DFT results

optB88-vdW gives Zr4S5Se3 in Pm a formation energy per atom of -1.55 eV/atom.
LDA predicts that ScAl3O6 in P-3m1, #164 (at 8 GPa) has a harmonic mean of the directional hole effective masses of 0.812 m0.